At the MACE-MPA-0 (machine-learned potential) level, an aluminum atom occupying a germanium lattice site (Al_Ge) (site 1 of 5) in trigonal Sn5Ge5Si2 (space group P3m1) (1 in every 15 substituted) shows a substitutional energy of 0.34 eV.
According to r2SCAN, a thallium atom occupying an indium lattice site (Tl_In) (site 2 of 3) in monoclinic indium gallium aluminum phosphide In3Ga2Al3P8 (space group Cm) (1 in every 6 substituted) has a substitutional energy of 1.13 eV.
At the r2SCAN-L level, a rhodium atom occupying a germanium lattice site (Rh_Ge) in monoclinic Ge2N2O (space group Cm) (1 in every 12 substituted) (remark: doubtful: it includes the strain energy of another functional's geometry) shows a substitutional energy of 4.22 eV.
At the HSE06 level, a calcium atom occupying a potassium lattice site (Ca_K) in tetragonal rubidium potassium niobium oxide Rb2KNbO4 (space group I-42m) (1 in every 4 substituted) (remark: doubtful: it includes the strain energy of another functional's geometry) shows a substitutional energy of 0.38 eV.
At the SOGGA level, a ruthenium atom occupying a silicon lattice site (Ru_Si) in ε-iron monosilicide (1 in every 16 substituted) (remark: doubtful: it includes the strain energy of another functional's geometry) shows a substitutional energy of 3.83 eV.
According to r2SCAN, a phosphorus atom occupying a nitrogen lattice site (P_N) in θ-tantalum nitride (1 in every 18 substituted) has a substitutional energy of 3.13 eV.
According to vdW-DF3-opt1, a molybdenum atom occupying a hafnium lattice site (Mo_Hf) in cubic hafnium zirconium nitride Hf6Zr2N (space group Fm-3m) (1 in every 24 substituted) (remark: doubtful: it includes the strain energy of another functional's geometry) has a substitutional energy of 0.92 eV.
According to HSE06, a zirconium atom occupying a hafnium lattice site (Zr_Hf) in hexagonal HfCuSn intermetallic (space group P6_3mc) (1 in every 12 substituted) has a substitutional energy of -0.42 eV.